Simulation summary

- otherwise H-covered Si(110), band of the symmetric Si-H stretch of SiH3 bonded to Si (one mode per cell) at the reacting site before the step SiH3* → SiH* + H2(g) (at two bonded surface atoms (Si-SiH3 and Si-H)), 1.3 nm² cell: r2SCAN+rVV10 mean length of the stretching bonds 1.487 Å, Cartesian force constant between the bond's two atoms (along the bond) 16.4 eV/Å²
- hydroxylated monoclinic HfO2(-111) slab carrying 2.3 bridging and 2.3 terminal OH groups per square nanometer, band of the O-H stretch of hydrogen-bonded OH bonded to two Hf (one mode per cell) at the reacting site after the step O-H* + O-HfCl3* → (O)2HfCl2* + HCl (earlier: HfCl4 binds at O-H and loses Cl as HCl), cell covering 1.3 square nanometres: PBEsol (remark: the product may have lower forms) mean length of the stretching bonds 1.030 Å
- α-cristobalite SiO2(101) surface with 2.4 trimethylsiloxy and 2.4 OH groups per nm², band of the antisymmetric Si-O stretch of O bonded to two Si (the lower in wavenumber of 2 such; 3 modes per cell), cell covering 1.6 square nanometres: rev-vdW-DF2 (remark: one of several forms of this termination) mean length of the stretching bonds 1.640 Å
- β-Si3N4(0001) with 6.0 NH2 and 6.0 NH per nm², band of the antisymmetric Si-N stretch of NH bonded to two Si (one mode per cell) at the reacting site after the step N-H* + SiMe3(NMe2) → N-SiMe2(NMe2)* + CH4, 1.5 nm² cell: r2SCAN+rVV10 (remark: the product may have lower forms) mean length of the stretching bonds 1.718 Å, Cartesian force constant between the bond's two atoms (along the bond) 19.8 eV/Å², share of the named motion in the band 66 %
- Ge(100)-(2×1), with one OH and one H on each dimer, and every OH on the same side of the row, band of the C-H stretch of CH2 bonded to C and N (the higher in wavenumber of 2 such; one mode per cell) at the reacting site after the step O-H* + Hf(NEtMe)4 → O-Hf(NEtMe)3* + HNEtMe, 1.3 nm² cell: PBEsol (remark: the product may have lower forms) mean length of the stretching bonds 1.108 Å
- bare Ru(0001), band of the antisymmetric N-H stretch of NH2 bonded to two Ru (one mode per cell) at the reacting site after the step NH3 → NH2* + H* (NH3 dissociates at a bond to H), 1.0 nm² cell: PBEsol (remark: the product may have lower forms) mean length of the stretching bonds 1.027 Å
- hydroxylated α-Al2O3(0001), with 15.3 bridging OH per nm², band of the O-H stretch of hydrogen-bonded OH bonded to two Al (the higher in wavenumber of 2 such; one mode per cell) at the reacting site after the step O-H* + MoCl5 → O-MoCl4* + HCl, 1.4 nm² cell: PBEsol (remark: the product may have lower forms) mean length of the stretching bonds 0.985 Å
- otherwise H-covered 3C-SiC(001)-2×1, band of the C-C stretch of CH bonded to C and Si (one mode per cell) at the reacting site after the step C2H2(g) → C2H2* (at the two atoms of one dimer (bare Si and bare Si)), cell covering 1.5 square nanometres: rev-vdW-DF2 (remark: the product may have lower forms) mean length of the stretching bonds 1.365 Å